Crystal, Space group, Case, measured, Functional, Remark, Result
rhombohedral perovskite CrLaO3, -, "Fe_Cr, substitution level 1/6", -, DFT (PBE), -, "lattice parameter a 5.570 Å; c-axis lattice parameter 13.34 Å; ⟨d_NN⟩ (dopant site, 6-fold coordination) 2.029 Å; ΔV/V (per-atom volumes) 0.590 %"
SnCuO2, P4mm, "sheet, 1 layer thick", -, PBE+D3(BJ), doubtful, cleavage energy E_cl 0.38 J/m²
TiZrS3Se, P3m1, "In substituting for Zr, 1 in 4", -, PET-OMat-S (machine-learned potential), doubtful: it includes the strain energy of another functional's geometry, substitutional energy 4.47 eV
thortveitite-type In2Ge2O7(110), C2/m, slab thickness = 5.3 Å, -, PBEsol+D3, -, surface energy 1.25 J/m²
TiZrHf2N4Br4, Fmm2, "sheet, 2L", -, PBE+D3(BJ), -, direction-averaged hole mass m_h (harmonic mean) 0.367 m_0
InC(0001), P63/mmc, slab thickness = 7.5 Å, -, WC, -, work function φ 4.49 eV
SnTiS4(110), Imma, slab thickness = 5.0 Å, -, r2SCAN meta-GGA, -, E_vac − E_CBM 5.22 eV
AuCoZr4, I422, -, -, DFT (PBE), -, minimum optical phonon frequency ω_min at the Γ point (imaginary modes negative) 65.78 cm⁻¹
NbY3O7, Cmcm, -, -, MACE-MPA-0 (machine-learned potential), -, average volume per atom 13.6 A^3/atom
Nb2AsP(010), Pc, slab thickness = 19.1 Å, -, DFT (PBE), -, calculated electronic band gap 0.00 eV
β-Sn3N4, P63/m, "S substituting for N (site 1 of 2), 1 in 16", -, DFT (PBEsol), -, "lattice parameter a 8.991 Å; c-axis lattice parameter 3.461 Å; ⟨d_NN⟩ (dopant site, 3-fold coordination) 2.479 Å; ΔV/V (per-atom volumes) 4.421 %"
rock-salt MgSe(110), -, slab thickness = 5.8 Å, -, PBEsol+D3, -, ionization potential 4.50 eV
In3PAsSb(010), Cm, slab thickness = 4.4 Å, -, DFT (PBEsol), -, average nearest-neighbor distance 2.565 Å; slab thickness between the outermost nuclei 3.250 Å; shortest interatomic contact 2.488 Å
SnSi2, P-3m1, "B_Si (next to 1 Si and 3 Sn), substitution level 1/16", -, revPBE, doubtful, substitutional energy 0.63 eV
3R graphite (C), -, "N_C, 3.12% N doping, -0.75% biaxial strain in the (0001) plane", "undoped C (diamond, Fd-3m): band gap 5.5 eV (300 K)", DFT (PBE), -, calculated widest gap in the density of states around E_F 0.201 eV; calculated E_gap (HOMO-LUMO) 0.000 eV
TiZrO4(100), I-4m2, slab thickness = 5.9 Å, -, MACE-MPA-0 (machine-learned potential), -, surface energy 0.62 J/m²